Simulation summary

monoclinic lanthanum scandium aluminum oxide (La2ScAlO6) (space group Pm) was studied in PET-OMat-S (machine-learned potential), where its minimum optical phonon frequency ω_min at the Γ point (imaginary modes negative) equals 80.79 cm^-1.